Simulation summary

Formula & Case & Theory & Result \\
\hline
intermediate along the hydrolytic pathway breaking the Si-Ge bond of Si(GeH$_3$)$_2$(OH)-GeH$_3$ (cluster model for SiGe) by water, aided by NH$_3$, in aqueous medium & 3 further explicit waters, etchant at 1 mol/L, direct path with no adduct; at this point: with the bond broken and a new group on the center & B3LYP-D4/C-PCM & distance between the central Si and the leaving Ge 4.232 Å \\
second TS in the oxidation of the Si-Ge linkage of the SiH$_2$(GeH$_3$)-GeH$_3$ SiGe cluster by anionic HO$_2$⁻ in aqueous solution & 1 further explicit water, etchant at 1 mol/L, multistep oxidation; at this point: Ge-O forms, Si-Ge breaks and O-O breaks & B3LYP-D4/C-PCM & distance between the central Si and the leaving Ge 2.588 Å; absolute value of the imaginary frequency 433 cm⁻¹ \\
second saddle point on the path by which water, aided by NH$_3$, cleaves the Si–Ge bond of the SiGe model compound Si(GeH$_3$)$_3$-GeH$_3$ in aqueous solution & 3 further explicit waters, etchant at 1 mol/L, associative path; at this point: Si-Ge breaks & B3LYP-D4/C-PCM & distance between the central Si and the leaving Ge 2.767 Å; absolute value of the imaginary frequency 98 cm⁻¹ \\
the first intermediate in the aqueous cleavage of the Si-Ge bond of Si(OH)3-Ge(GeH3)3 (a cluster model of SiGe) by water & 3 further explicit waters, in pure water, associative path; at this point: adduct & B3LYP-D4/C-PCM & distance between the central Si and the leaving Ge 2.407 Å \\